First-principles data

The vacancy-Hf pair (V_O–Hf_Al) in alpha-aluminum oxide (charge -2, spin 1/2, about C1 symmetry, nucleus: Hf with 5 O at 2.10 to 2.33 Å, part of the defect and with the most spin) was studied in hybrid DFT (HSE06) (remark: hardly checked against measurements for such a metal; the orbital term is left out, and may be large; the isotropic part lacks core polarization), where its A_iso(¹⁷⁷Hf) equals -8.27 MHz and its ¹⁷⁷Hf anisotropic hyperfine parameter b (A∥ = a + 2b) equals -12.8 MHz.
Within DFT (r2SCAN), the V_O+H complex in a-InAlO with In:Al = 2:1 (charge state -1, H bonded to two In atoms (1.82 and 2.02 Å), closest O 2.63 Å away from H) (remark: a learned potential made the glass; this method's wavenumbers just missed their lab check) is found to have a wavenumber of the stiffest harmonic H mode of 1490 cm-1 and a Bader charge on H of -0.45 e.
Within r2SCAN+rVV10, As-doped wurtzite AlN (8.33% anion substitution) (Al48N44As4 cell at zero stress, uniform ferroelectric switching through the h-BN-like structure) (remark: this method missed its lab check; real films switch at far lower fields) is found to have an E_c (intrinsic, max. path slope, forward) of 65.0 MV/cm and a backward intrinsic coercive field (maximum-slope estimate from the switching path) of 65.3 MV/cm.
Within HSE06 on r2SCAN geometries, cadmium selenide (F-43m, cubic) (fully relaxed (111)[1-10] shear deformation) (remark: the same calculation in r2SCAN missed its lab check) is found to have an ideal shear strength τ_max (estimated at the strain where the r2SCAN stress peaks) of 2.59 GPa.
Within hybrid DFT (HSE06), polar orthorhombic Hf0.25Zr0.75O2 with Ti substituting for 3.12% of the cations (no applied stress, random alloy modelled by one Zr24Hf7TiO64 SQS, single-domain, axis convention: 1 the longest axis, 3 parallel to P on the fluorite-referenced branch) (remark: not checked against measurements) is found to have a second-order elastic constant C11 of 321 GPa, a second-order elastic constant C22 of 397 GPa, a second-order elastic constant C33 of 392 GPa, a second-order elastic constant C23 of 123 GPa, a second-order elastic constant C13 of 84 GPa and a second-order elastic constant C12 of 117 GPa.
Within harmonic transition-state theory on RPBE//rev-vdW-DF2, the reaction Si(CH3)3(N(C(CH3)(NCH(CH3)2))(CH(CH3)2))* → Si(CH3)2(N(C(CH3)(NCH(CH3)2))(CH(CH3)2))* + CH3* on Co(0001) (remark: the reactant is unbound in this method, so this means little) is found to have a log10 of the forward rate constant in s⁻¹ at 200 °C of -23.0, a log10 of the forward rate constant in s⁻¹ at 300 °C of -17.4 and a log10 of the forward rate constant in s⁻¹ at 400 °C of -13.5.
Within HSE06 on r2SCAN+rVV10 geometries, zinc blende GaN co-doped with 8.33% Sr and 8.33% Hf on the cation sites (relaxed lattice parameters and positions (zero stress), one Ga40Sr4Hf4N48 SQS, no configurational averaging) (remark: not checked against measurements) is found to have a valence-band maximum relative to that of the wurtzite phase, aligned at the anions of 0.03 eV and a shift of the conduction band minimum from its wurtzite-phase value, referenced to the anions of -0.11 eV.
As on Ge's site next to Si on Ge's site in rutile GeO2 (P42/mnm) (charge -1) was studied in DFT (r2SCAN) (remark: such values missed their lab check), where its initial-state chemical shift of the germanium 2p binding energy for one atom 4.3 Å from the centre of the defect, referenced to the perfect lattice equals -0.21 eV and its initial-state chemical shift of the germanium 2p binding energy for one atom 4.4 Å from the centre of the defect, referenced to the perfect lattice equals -0.50 eV.
Within G0W0@ωB97X-D3(BJ)//ωB97X-D3(BJ), gaseous WClBr (name: bromochlorotungsten) (remark: not checked against measurements; a ground state's spin is unsure) is found to have an IE of occupied level 7, numbered from the top with degenerate levels merged of 12.4 eV, an IE of occupied level 8, numbered from the top with degenerate levels merged of 12.7 eV, an IE of occupied level 9, numbered from the top with degenerate levels merged of 13.6 eV, an IE of occupied level 10, numbered from the top with degenerate levels merged of 13.9 eV, an IE of occupied level 11, numbered from the top with degenerate levels merged of 23.8 eV and an IE of occupied level 12, numbered from the top with degenerate levels merged of 24.7 eV.
Within hybrid DFT (HSE06), the vacancy-Si pair (V_B–Si_B) in c-boron nitride (charge +1, spin 3/2, about Cs symmetry, nucleus: B with 4 N at 1.53 to 1.58 Å, 1.53 Å from the atom with the most spin) is found to have a boron-11 quadrupole coupling constant (QCC) of 0.26 MHz, an EFG asymmetry (V_xx − V_yy)/V_zz of 0.47, a N↑ − N↓ in the atom's Voronoi cell of -0.003 electrons, a N_s↑ − N_s↓ in the atom's PAW sphere of -0.004 electrons and a p-orbital spin population in the atom's PAW sphere of -0.010 electrons.
The reaction S-S + H2O → S-OH + H-S of one molecule with one S-S bond in amorphous GeS2 (at one 2.06 Å bond picked as typical, with the attacked S bonded to 1 S and 1 Ge, and the leaving S to 1 S and 1 Ge at an angle of 102° to the bond) was studied in r2SCAN on r2SCAN+rVV10 geometries (remark: barely checked against measurements; a learned potential made the glass; probably about 0.2 eV too low, to judge by coupled cluster on molecules; the highest of 2 saddles), where its relative TS energy ΔE_TS (w.r.t. the gas-phase reactant and guest-free glass) equals 2.81 eV and its activation barrier ΔE‡ referenced to the molecule's most stable precursor state at the bond equals 2.97 eV.
Within HSE06 on r2SCAN geometries, a Ga atom (bonded to 3 O; to 4 O without the defect; 1.53 Å from the defect) at an O vacancy holding one H (charge -1; as H on metal; the missing O was bonded to 1 In, 1 Ga and 2 Zn; nearest metals Ga at 1.5 Å, Zn at 1.9 Å, In at 2.0 Å, Zn at 2.7 Å and Zn at 2.8 Å) in amorphous In-Ga-Zn-O (In:Ga:Zn = 5:1:6) (remark: such values missed their lab check; a learned potential made the glass; it may ionize in a larger cell; metals trap two of the electrons, and in HSE06 such forms are almost never as stable as charge +1) is found to have a quadrupole interaction constant C_Q of the ⁷¹Ga nucleus of 15.7 MHz.
an adsorbed zinc cluster of 3 atoms on single-layer MoTe2 (most stable configuration found, no reaction with the surface) was studied in rev-vdW-DF2 (remark: the same calculation in r2SCAN+rVV10 missed its lab check), where its island binding energy per atom with respect to well-separated adatoms (> 0 if bound) equals 0.14 eV, its reaction energy for cluster(N) → cluster(N−1) + isolated adatom, all adsorbed equals 0.32 eV, its E_form per atom (vs. bulk metal) equals 0.81 eV and its mean adsorption energy per atom relative to free atoms (positive = exothermic) equals 0.30 eV.
Within hybrid DFT (HSE06), the Ga-Al pair (Ga_Zr–Al_Zr) in baddeleyite (zirconium dioxide) (charge -1, spin 1/2, about C1 symmetry, nucleus: Al with 6 O at 1.88 to 2.04 Å, part of the defect, 1.94 Å from the atom with the most spin) (remark: this charge is never the stable one) is found to have a ²⁷Al quadrupolar coupling constant of 3.88 MHz, an EFG asymmetry (V_xx − V_yy)/V_zz of 0.51, a N↑ − N↓ in the atom's Voronoi cell of -0.008 electrons, a N_s↑ − N_s↓ in the atom's PAW sphere of -0.003 electrons, a p-orbital spin population in the atom's PAW sphere of -0.004 electrons and a N_d↑ − N_d↓ in the atom's PAW sphere of -0.001 electrons.
Within DFT (r2SCAN), an O atom (bonded to 3 In and 1 Zn at 2.04 to 2.23 Å) in amorphous In-Ga-Zn-O (In:Ga:Zn = 3:2:1) (non-defective cell, melt-quench realization 6) (remark: such values missed their lab check; a learned potential made the glass) is found to have a C_Q (e²qQ/h) of ¹⁷O of -2.14 MHz and an electric-field-gradient (EFG) asymmetry η of 0.38.
Within LAK on r2SCAN geometries, an O atom (bonded to 2 In and 1 Ga; to 2 In and 2 Ga without the defect; 3.64 Å from the defect) at an O vacancy holding one H (charge -1; as H on metal; the missing O was bonded to 2 In and 2 Ga; nearest metals In at 1.9 Å, Ga at 2.1 Å, In at 2.2 Å, Ga at 2.3 Å and Ga at 3.4 Å) in amorphous ternary oxide containing indium and gallium in a mole ratio of 2 to 1 (remark: such values missed their lab check; a learned potential made the glass; it may ionize in a larger cell; metals trap two of the electrons, and in HSE06 such forms are almost never as stable as charge +1; includes a lasting rearrangement of the glass) is found to have a C_Q (e²qQ/h) of ¹⁷O of 5.73 MHz.
Within DFT (r2SCAN), TiSi2 (Cmcm) (C49 structure, axes a < c < b) is found to have a q_Bader(Si) on the Si site with 2 Si and 6 Ti nearest neighbours of -0.75 e, a Bader charge of Ti on the site beside 10 Si of 1.21 e and a q_Bader(Si) on the Si site with 4 Si and 4 Ti nearest neighbours of -0.46 e.
Within transition-state theory on RPBE//r2SCAN+rVV10, the reaction NH3 → NH2* + H* (dissociative adsorption) on adsorbate-free Cu(110) (cell cross-section 1.08 nm² parallel to the surface) (remark: r2SCAN+rVV10 missed its lab check on barriers) is found to have a log10 k (s⁻¹) for barrier crossing from the adsorbed state, 400 °C of 1.5.
Within PBE0-D3(BJ)/SMD//B3LYP-D4, the aqueous cleavage of the Si-O bond of Si-OH at a corner of the cage Si4O6, whose other corners bear H (a cluster model of SiO2) by F⁻ (3 additional explicit waters, etchant concentration 1 mol/L, associative mechanism, alternative to the lowest-energy path located) (remark: this method missed its lab check) is found to have a Gibbs energy of activation at 25 °C taken as the largest increase from the reactants or any preceding minimum of 115.8 kJ mol⁻¹.
Within r2SCAN on HSE06 geometries, Ge on C's site next to a vacancy of C in C (Fd-3m) (charge 0, spin 1, about D3d symmetry, nucleus: C with 4 C at 1.51 to 1.56 Å, 1.51 Å from the atom with the most spin, mean of 12 alike) is found to have a N↑ − N↓ in the atom's Voronoi cell of 0.006 electrons.
the TS geometry for migration of atomic chlorine into the NiSi(111) surface terminated by both Ni and Si (axes b < a < c, 1.3 Cl atoms/nm², between its most stable site on the surface and that 2.15 to 4.3 Å deep) was studied in rev-vdW-DF2 (remark: a whole plane shifted sideways, so it may depend on the slab's size; the saddle leads to a state with a displaced host atom), where its largest atomic displacement in the host lattice equals 1.31 Å and its energy cost of distorting the host lattice equals 5.07 eV.
The reaction O-H* + Si2Cl6 → O-Si(SiCl3)Cl2* + HCl (first ligand exchange; SiCl3 = trichlorosilyl) on Si0.5Ge0.5(100) with OH-terminated Si and H-terminated Ge on every dimer, on alternate sides of the row (cell cross-section 1.22 nm² parallel to the surface) was studied in ωB97M-V//r2SCAN+rVV10 with a CCSD(T) cluster correction (remark: not checked against measurements; one random arrangement of the alloy), where its precursor-state adsorption energy before reaction (negative = bound) equals -0.65 eV, its reaction energy from separated reactants to separated products equals -0.78 eV, its reaction energy ΔE, separated reactants → adsorbed products (before desorption) equals -1.05 eV and its desorption energy of the gaseous product equals 0.27 eV.
Within rev-vdW-DF2//r2SCAN+rVV10, the ligand transfer F* + Al(CH3)3 → CH3* + AlF(CH3)2, which hands CH3 to a top Sc atom (originally bonded to 5 F) on ScF3(100) at its fivefold site (1.62 nm² cell) (remark: not checked against measurements) is found to have an adsorption energy of the unreacted molecule (negative = exothermic) of -1.51 eV and a reaction energy from the separated reactants to the separated products of 0.69 eV.
Within RPBE on r2SCAN geometries, Cu on the Si site (Cu_Si) in zirconium disilicide (Cmcm, orthorhombic) (lowest-energy inequivalent site, rich limits bounded by the elemental phases or spontaneous vacancy formation, competing compounds not considered) (remark: not checked against measurements) is found to have a defect formation energy of dissolved Cu, Zr-rich chemical potentials, bulk Cu reference of -0.72 eV and a defect formation energy of dissolved Cu, Si-rich chemical potentials, bulk Cu reference of 0.11 eV.